Calculated properties

DFT (PBEsol) gives Ba₂FInO₃ [No. 129] (biaxially strained by -1% in the (001) plane) (remark: without LO-TO splitting) a highest Γ-point phonon frequency of 606 cm⁻¹.